First-principles data

r2SCAN+rVV10 gives Ta10Sb5As2Te in Pm, no. 6 a cell volume per atom of 20 A^3/atom.

r2SCAN meta-GGA gives La2RhSi3 in P6/mmm a cell volume per atom of 22 A^3/atom.

r2SCAN meta-GGA gives Ba2BiAlTe5 in Pnma a cell volume per atom of 38 A^3/atom.

r2SCAN+U predicts that PtVO4 in Pmc2_1, no. 26 has a cell volume per atom of 11 A^3/atom.

r2SCAN+rVV10 gives BeIn2S4 in Fd-3m, no. 227 a cell volume per atom of 20 A^3/atom.

r2SCAN+rVV10 predicts that CH2B3N3 in Pmm2, no. 25 has a cell volume per atom of 8 A^3/atom.

r2SCAN meta-GGA predicts that TiW in Fd-3m, no. 227 has a cell volume per atom of 16 A^3/atom.

r2SCAN+rVV10 predicts that Rb2TlBi3 in P-3m1, no. 164 has a cell volume per atom of 41 A^3/atom.